Compound	Space group	Functional	Result
NaTbS$_2$	R$\bar{3}$m, rhombohedral	r2SCAN meta-GGA	quadrupole coupling size (S) 0.039 MHz; highest NQR line (S) 0.020 MHz
Nb$_2$ZnC	P6$_3$/mmc, hexagonal	r2SCAN meta-GGA	quadrupole coupling size (Zn) 24.4 MHz; highest NQR line (Zn) 7.31 MHz; field gradient Vzz (C) 0.13 ×10²¹ V/m²; field gradient's asymmetry (C) 0.00
PdPtAuB	R3m, rhombohedral	r2SCAN meta-GGA	quadrupole coupling size (B) 0.759 MHz; highest NQR line (B) 0.379 MHz
KHfSe$_2$F	P2$_1$/m, monoclinic	r²SCAN+rVV10	quadrupole coupling size (Hf) 1195 MHz; highest NQR line (Hf) 256 MHz; field gradient Vzz (F) 3.81 ×10²¹ V/m²; field gradient's asymmetry (F) 0.21
La$_2$NiGa$_8$	P4/mmm, tetragonal	r2SCAN meta-GGA	quadrupole coupling size (Ni) 11.6 MHz; highest NQR line (Ni) 5.82 MHz
C13H8BrClFNO	P-1	r²SCAN+rVV10	quadrupole coupling size (N) 3.85 MHz; highest NQR line (N) 2.91 MHz; field gradient Vzz (Br) 76.4 ×10²¹ V/m²; field gradient's asymmetry (Br) 0.16; quadrupole coupling size (Br) 571 MHz; highest NQR line (Br) 287 MHz
KCr(CO$_3$)$_2$	R$\bar{3}$, rhombohedral	r²SCAN+U	quadrupole coupling size (O) 7.86 MHz; highest NQR line (O) 2.10 MHz
RbH2PO4	I-42d	r2SCAN meta-GGA	quadrupole coupling size (O) 5.71 MHz; highest NQR line (O) 1.63 MHz
NaHAt	P-1	r²SCAN+rVV10	quadrupole coupling size (H) 0.220 MHz; highest NQR line (H) 0.165 MHz; field gradient Vzz (At) 3.41 ×10²¹ V/m²; field gradient's asymmetry (At) 0.74
MnNi2RhN	P4/mmm	r2SCAN meta-GGA	quadrupole coupling size (N) 1.07 MHz; highest NQR line (N) 0.806 MHz
SrHf(BO$_3$)$_2$	R$\bar{3}$, rhombohedral	r2SCAN meta-GGA	quadrupole coupling size (Hf) 353 MHz; highest NQR line (Hf) 75.7 MHz; field gradient Vzz (B) 2.74 ×10²¹ V/m²; field gradient's asymmetry (B) 0.00; quadrupole coupling size (B) 2.69 MHz; highest NQR line (B) 1.34 MHz
MnNbS$_4$	C2/m, monoclinic	r²SCAN+rVV10	quadrupole coupling size (Nb) 44.8 MHz; highest NQR line (Nb) 7.42 MHz
Ag$_6$InAl$_2$	C2/c, monoclinic	r2SCAN meta-GGA	quadrupole coupling size (Al) 1.69 MHz; highest NQR line (Al) 0.476 MHz
NaNpTaO$_6$	P$\bar{3}$1c, trigonal	r²SCAN+U	quadrupole coupling size (Ta) 938 MHz; highest NQR line (Ta) 201 MHz; field gradient Vzz (O) 2.42 ×10²¹ V/m²; field gradient's asymmetry (O) 0.78; quadrupole coupling size (O) 1.50 MHz; highest NQR line (O) 0.412 MHz
gadolinium chromium borate	R32, rhombohedral	r²SCAN+U	quadrupole coupling size (Cr) 3.27 MHz; highest NQR line (Cr) 1.76 MHz
Sr$_2$MgAg$_2$	P4/mbm, tetragonal	r2SCAN meta-GGA	quadrupole coupling size (Mg) 3.49 MHz; highest NQR line (Mg) 1.05 MHz; field gradient Vzz (Ag) 6.52 ×10²¹ V/m²; field gradient's asymmetry (Ag) 0.23
CaLaAsTe	R3m, rhombohedral	r²SCAN+rVV10	quadrupole coupling size (La) 9.84 MHz; highest NQR line (La) 2.11 MHz; field gradient Vzz (As) 1.71 ×10²¹ V/m²; field gradient's asymmetry (As) 0.00; quadrupole coupling size (As) 12.8 MHz; highest NQR line (As) 6.42 MHz
ScNi$_2$Au	P4/mmm, tetragonal	r2SCAN meta-GGA	quadrupole coupling size (Ni) 9.45 MHz; highest NQR line (Ni) 5.08 MHz
HfTa$_2$Mo	Immm, orthorhombic	r2SCAN meta-GGA	quadrupole coupling size (Ta) 316 MHz; highest NQR line (Ta) 63.5 MHz; field gradient Vzz (Mo) -4.08 ×10²¹ V/m²; field gradient's asymmetry (Mo) 0.84; quadrupole coupling size (Mo) 2.17 MHz; highest NQR line (Mo) 0.590 MHz
Ru2InP	Pmmn	r2SCAN meta-GGA	quadrupole coupling size (In) 282 MHz; highest NQR line (In) 45.9 MHz; field gradient Vzz (P) -1.89 ×10²¹ V/m²; field gradient's asymmetry (P) 0.75
BaMgInSn$_2$	I$\bar{4}$m2, tetragonal	r2SCAN meta-GGA	quadrupole coupling size (Mg) 2.14 MHz; highest NQR line (Mg) 0.642 MHz; field gradient Vzz (In) 1.29 ×10²¹ V/m²; field gradient's asymmetry (In) 0.00; quadrupole coupling size (In) 24.1 MHz; highest NQR line (In) 4.02 MHz
CaMgSc$_4$S$_8$	R3m, rhombohedral	r2SCAN meta-GGA	quadrupole coupling size (Mg) 0.652 MHz; highest NQR line (Mg) 0.195 MHz
C$_{21}$H$_{15}$BrO	Cc, monoclinic	r²SCAN+rVV10	quadrupole coupling size (Br) 542 MHz; highest NQR line (Br) 271 MHz
BaMnNpO$_5$	C2/c, monoclinic	r²SCAN+U	quadrupole coupling size (Mn) 19.5 MHz; highest NQR line (Mn) 5.80 MHz
LaNiGa$_6$	P4/mmm, tetragonal	r2SCAN meta-GGA	quadrupole coupling size (Ni) 4.44 MHz; highest NQR line (Ni) 2.22 MHz
LaMgZn$_2$Si$_2$	P$\bar{3}$m1, trigonal	r2SCAN meta-GGA	quadrupole coupling size (Mg) 1.71 MHz; highest NQR line (Mg) 0.513 MHz; field gradient Vzz (Zn) 4.88 ×10²¹ V/m²; field gradient's asymmetry (Zn) 0.00; quadrupole coupling size (Zn) 14.4 MHz; highest NQR line (Zn) 4.32 MHz
LaCuAsO	P4/nmm, tetragonal	r2SCAN meta-GGA	quadrupole coupling size (Cu) 3.20 MHz; highest NQR line (Cu) 1.60 MHz; field gradient Vzz (O) 0.85 ×10²¹ V/m²; field gradient's asymmetry (O) 0.00; quadrupole coupling size (O) 0.523 MHz; highest NQR line (O) 0.157 MHz
CsInAl$_2$Br$_8$	R$\bar{3}$, rhombohedral	r²SCAN+rVV10	quadrupole coupling size (In) 0.224 MHz; highest NQR line (In) 0.037 MHz; field gradient Vzz (Al) -0.25 ×10²¹ V/m²; field gradient's asymmetry (Al) 0.00; quadrupole coupling size (Al) 0.873 MHz; highest NQR line (Al) 0.262 MHz
NiCu2Au	Pmmm	r2SCAN meta-GGA	quadrupole coupling size (Cu) 1.91 MHz; highest NQR line (Cu) 0.955 MHz
AuIBr	P$\bar{1}$, triclinic	r²SCAN+rVV10	quadrupole coupling size (Br) 252 MHz; highest NQR line (Br) 144 MHz
CsCu$_2$NbTe$_4$	Pna2$_1$, orthorhombic	r²SCAN+rVV10	quadrupole coupling size (Nb) 13.6 MHz; highest NQR line (Nb) 2.26 MHz
CaMgPtGa	C2/m, monoclinic	r2SCAN meta-GGA	quadrupole coupling size (Mg) 8.90 MHz; highest NQR line (Mg) 2.47 MHz; field gradient Vzz (Ga) 5.95 ×10²¹ V/m²; field gradient's asymmetry (Ga) 0.11; quadrupole coupling size (Ga) 24.6 MHz; highest NQR line (Ga) 12.3 MHz